{"compound": "VSc2C2", "space_group": "C2/c, no. 15", "method": "r2SCAN", "elastic constant C44 [GPa]": 90.6, "elastic constant C55 [GPa]": 137, "elastic constant C66 [GPa]": 95.2, "elastic constant C15 [GPa]": -20.1, "elastic constant C25 [GPa]": 13.7, "elastic constant C35 [GPa]": -17.0}
{"compound": "Hf2NiGa3", "space_group": "Cm", "method": "r2SCAN", "elastic constant C44 [GPa]": 92.0, "elastic constant C55 [GPa]": 68.8, "elastic constant C66 [GPa]": 89.9, "elastic constant C15 [GPa]": -2.9, "elastic constant C25 [GPa]": 6.1, "elastic constant C35 [GPa]": 6.3}
{"compound": "PdNb2O6", "space_group": "C2/c", "method": "r2SCAN", "elastic constant C46 [GPa]": -7.7}
{"compound": "CrBON", "space_group": "Pmc21, no. 26", "method": "r2SCAN", "elastic constant C11 [GPa]": 464, "elastic constant C12 [GPa]": 107, "elastic constant C13 [GPa]": 28.5, "elastic constant C22 [GPa]": 579, "elastic constant C23 [GPa]": 73.6, "elastic constant C33 [GPa]": 311}
{"compound": "K2S2O7 (potassium pyrosulfate)", "space_group": "C2/c, no. 15", "method": "r2SCAN", "elastic constant C44 [GPa]": 11.7, "elastic constant C55 [GPa]": 11.4, "elastic constant C66 [GPa]": 9.0, "elastic constant C15 [GPa]": -8.1, "elastic constant C25 [GPa]": -6.6, "elastic constant C35 [GPa]": 0.0}
{"compound": "Y6CrSi2S14", "space_group": "P1", "method": "r2SCAN", "elastic constant C44 [GPa]": 38.4, "elastic constant C55 [GPa]": 44.3, "elastic constant C66 [GPa]": 43.3, "elastic constant C14 [GPa]": -0.8, "elastic constant C15 [GPa]": -1.1, "elastic constant C16 [GPa]": -0.9}
{"compound": "PtPdNb2", "space_group": "Cmmm, no. 65", "method": "r2SCAN", "elastic constant C44 [GPa]": 137, "elastic constant C55 [GPa]": 36.6, "elastic constant C66 [GPa]": 136}
{"compound": "ordered Hf0.5Ti0.5O2", "space_group": "P-1, no. 2", "method": "r2SCAN", "elastic constant C24 [GPa]": 29.9, "elastic constant C25 [GPa]": 21.5, "elastic constant C26 [GPa]": -3.2, "elastic constant C34 [GPa]": -19.8, "elastic constant C35 [GPa]": 33.3, "elastic constant C36 [GPa]": -27.2}
{"compound": "Pt2Mo-type MoNi2", "space_group": "Immm", "method": "r2SCAN", "elastic constant C44 [GPa]": 159, "elastic constant C55 [GPa]": 54.7, "elastic constant C66 [GPa]": 146}
{"compound": "AlLa2Si", "space_group": "Amm2, no. 38", "method": "r2SCAN", "elastic constant C11 [GPa]": 119, "elastic constant C12 [GPa]": 34.3, "elastic constant C13 [GPa]": 25.4, "elastic constant C22 [GPa]": 92.3, "elastic constant C23 [GPa]": 38.6, "elastic constant C33 [GPa]": 109}
{"compound": "ordered Ba1.5Sr1.5Au2", "space_group": "Amm2, no. 38", "method": "r2SCAN", "elastic constant C44 [GPa]": 10.1, "elastic constant C55 [GPa]": 15.6, "elastic constant C66 [GPa]": 14.4}
{"compound": "ZnMg2Ca5", "space_group": "Pbam, no. 55", "method": "r2SCAN", "elastic constant C11 [GPa]": 41.2, "elastic constant C12 [GPa]": 9.2, "elastic constant C13 [GPa]": 16.4, "elastic constant C22 [GPa]": 50.8, "elastic constant C23 [GPa]": 15.8, "elastic constant C33 [GPa]": 45.5}
{"compound": "YP5O14", "space_group": "C2/c", "method": "r2SCAN", "elastic constant C11 [GPa]": 115, "elastic constant C12 [GPa]": 41.4, "elastic constant C13 [GPa]": 37.6, "elastic constant C22 [GPa]": 97.5, "elastic constant C23 [GPa]": 40.3, "elastic constant C33 [GPa]": 113}
{"compound": "PdYLa", "space_group": "P21/c, no. 14", "method": "r2SCAN", "elastic constant C44 [GPa]": 15.9, "elastic constant C55 [GPa]": 18.4, "elastic constant C66 [GPa]": 14.8, "elastic constant C15 [GPa]": -0.1, "elastic constant C25 [GPa]": 3.3, "elastic constant C35 [GPa]": -2.6}
{"compound": "NaTlS2", "space_group": "R-3m", "method": "r2SCAN", "elastic constant C11 [GPa]": 80.8, "elastic constant C12 [GPa]": 46.7, "elastic constant C13 [GPa]": 24.7, "elastic constant C33 [GPa]": 67.3, "elastic constant C44 [GPa]": 22.2, "elastic constant C14 [GPa]": -4.1}
{"compound": "Ba2FeNbO6 (barium iron niobate)", "space_group": "P-3m1, no. 164", "method": "r2SCAN+U", "elastic constant C11 [GPa]": 250, "elastic constant C12 [GPa]": 90.4, "elastic constant C13 [GPa]": 83.0, "elastic constant C33 [GPa]": 280, "elastic constant C44 [GPa]": 61.0, "elastic constant C14 [GPa]": -4.5}